Calculated properties

Within CCSD(T) with measured sublimation enthalpies, the reaction Rh(C2H4)2(acac)(g) + 23/4 O2(g) → Rh(s) + 2 C2H4(g) + 5 CO2(g) + 7/2 H2O(g) (acac: acetylacetonate) is found to have a 298 K reaction enthalpy of -25.65 eV.

Within ωB97M-V with measured sublimation enthalpies, the reaction Ir(CH2CHCH2)3(g) + 6 HCHO(g) → Ir(s) + 9/2 C2H4(g) + 6 CO(g) + 9/2 H2(g) (remark: this method missed its lab check) is found to have a 298 K reaction enthalpy of -0.01 eV.

the reaction Mo(CH2CHCH2)Cp(CO)2(g) + 3 CH3OH(g) → Mo(s) + 8/3 CH3CHCH2(g) + 3 HCHO(g) + 2 CO(g) was studied in ωB97M(2) with measured sublimation enthalpies (remark: the same calculation in ωB97M-V missed its lab check), where its 298 K reaction enthalpy equals 2.93 eV.

Within ωB97M-V with measured sublimation enthalpies, the reaction Ru(tmm)(CO)3(g) + 11/2 O2(g) → Ru(s) + 7 CO2(g) + 3 H2(g) (tmm: trimethylenemethane) (remark: this method missed its lab check) is found to have a 298 K reaction enthalpy of -24.42 eV.